Task: estimate the DFT (LDA) result for pyrite-type silicon diphosphide.
Answer: reflectivity at 58.4 nm (TDDFT) 22.9 %, reflectivity at 30.4 nm (TDDFT) 0.39 %, absorption length at 58.4 nm (TDDFT) 26.9 nm, absorption length at 30.4 nm (TDDFT) 252.2 nm and absorption length ratio L_abs(30.4 nm)/L_abs(58.4 nm) 9.4

Q: What does DFT (LDA) give for orthorhombic ScCrB4 in Cmmm?
A: The reflectivity at 58.4 nm (TDDFT) is 27.3 %, the reflectivity at 30.4 nm (TDDFT) is 2.32 %, the absorption length at 58.4 nm (TDDFT) is 8.9 nm and the absorption length at 30.4 nm (TDDFT) is 11.6 nm.

Task: estimate the DFT (LDA) result for trigonal Li2TcCl6 in P-31m.
Answer: reflectivity at 58.4 nm (TDDFT) 11.4 %, reflectivity at 30.4 nm (TDDFT) 0.27 %, absorption length at 58.4 nm (TDDFT) 9.1 nm, absorption length at 30.4 nm (TDDFT) 87.1 nm and absorption length ratio L_abs(30.4 nm)/L_abs(58.4 nm) 9.6

Q: What does DFT (LDA) give for orthorhombic Tc2BeB in Amm2?
A: The reflectivity at 58.4 nm (TDDFT) is 34.7 %, the reflectivity at 30.4 nm (TDDFT) is 0.84 %, the absorption length at 58.4 nm (TDDFT) is 5.9 nm and the absorption length at 30.4 nm (TDDFT) is 13.2 nm.

Task: estimate the DFT (LDA) result for hexagonal SrPa2Pt3P3 in P-6m2.
Answer: reflectivity at 58.4 nm (TDDFT) 6.4 %, reflectivity at 30.4 nm (TDDFT) 1.69 %, absorption length at 58.4 nm (TDDFT) 11.0 nm and absorption length at 30.4 nm (TDDFT) 17.9 nm

Task: estimate the DFT (LDA) result for rhombohedral Li3AlCl6 in R3.
Answer: reflectivity at 58.4 nm (TDDFT) 5.0 %, reflectivity at 30.4 nm (TDDFT) 0.17 %, absorption length at 58.4 nm (TDDFT) 15.8 nm, absorption length at 30.4 nm (TDDFT) 561.5 nm and absorption length ratio L_abs(30.4 nm)/L_abs(58.4 nm) 35.4

Q: What does DFT-r2SCAN give for orthorhombic Ru2Si in Pnma?
A: The reflectivity at 58.4 nm (TDDFT) is 25.5 %, the reflectivity at 30.4 nm (TDDFT) is 1.08 %, the absorption length at 58.4 nm (TDDFT) is 6.0 nm and the absorption length at 30.4 nm (TDDFT) is 20.3 nm.

Q: What does DFT (LDA) give for tetragonal KSrTa2O6 in P4/mmm?
A: The reflectivity at 58.4 nm (TDDFT) is 5.8 %, the reflectivity at 30.4 nm (TDDFT) is 2.38 %, the absorption length at 58.4 nm (TDDFT) is 9.1 nm and the absorption length at 30.4 nm (TDDFT) is 9.3 nm.